| Compound | Case | Method | Remark | Result |
|---|---|---|---|---|
| Al(C2H5)2(hfac) adsorbed on Al/Cu-terminated η2-CuAl(001) (axes b < c < a) | hfac: hexafluoroacetylacetonate | rev-vdW-DF2 | - | change in zero-point vibrational energy (ZPVE) upon adsorption -0.03 eV; q_Bader(ads) -1.85 e; ΔΦ upon adsorption (1 adsorbate per 1.48 nm²) 0.26 eV; wavenumber of the stiffest harmonic adsorbate mode 3095 cm-1 |
| CF2CCHC(CF2)OH on Al/Cu-terminated θ-CuAl2(101) | - | rev-vdW-DF2 | - | change in zero-point vibrational energy (ZPVE) upon adsorption 0.01 eV; q_Bader(ads) -1.56 e; ΔΦ upon adsorption (1 adsorbate per 1.88 nm²) 0.05 eV; wavenumber of the stiffest harmonic adsorbate mode 3443 cm-1 |
| Al(N(CH3)2)2(iPr-amd) adsorbed on Al-terminated Ni2Al3(10-11) | iPr-amd: N,N'-diisopropylacetamidinate | rev-vdW-DF2 | - | change in zero-point vibrational energy (ZPVE) upon adsorption 0.09 eV; q_Bader(ads) -0.75 e; ΔΦ upon adsorption (1 adsorbate per 1.93 nm²) -0.93 eV; wavenumber of the stiffest harmonic adsorbate mode 3064 cm-1 |
| CH3CH(CH3)NH2 adsorbed on Co/Si-terminated CoSi2(110) | - | rev-vdW-DF2 | - | change in zero-point vibrational energy (ZPVE) upon adsorption 0.07 eV; q_Bader(ads) 0.11 e; ΔΦ upon adsorption (1 adsorbate per 1.21 nm²) -0.91 eV; wavenumber of the stiffest harmonic adsorbate mode 3378 cm-1 |
| cyclo[C(CH2)CHCHCHCH] adsorbed on Al-terminated D0₂₃-ZrAl3(110) | - | rev-vdW-DF2 | - | change in zero-point vibrational energy (ZPVE) upon adsorption 0 eV; q_Bader(ads) -1.35 e; ΔΦ upon adsorption (1 adsorbate per 1.47 nm²) -0.16 eV; wavenumber of the stiffest harmonic adsorbate mode 3131 cm-1 |
| Ru(Me-amd)2(CO)2 adsorbed on Al/Ru-terminated RuAl(110) | Me-amd: N,N'-dimethylacetamidinate | rev-vdW-DF2 | some starts fell apart, so it may be short-lived | change in zero-point vibrational energy (ZPVE) upon adsorption 0.04 eV; q_Bader(ads) -1.75 e; ΔΦ upon adsorption (1 adsorbate per 1.77 nm²) -0.84 eV; wavenumber of the stiffest harmonic adsorbate mode 3092 cm-1 |
| CH4 adsorbed on Rh(100) | - | rev-vdW-DF2 | - | change in zero-point vibrational energy (ZPVE) upon adsorption 0 eV; q_Bader(ads) -0.01 e; ΔΦ upon adsorption (1 adsorbate per 1.16 nm²) -0.18 eV; wavenumber of the stiffest harmonic adsorbate mode 3061 cm-1 |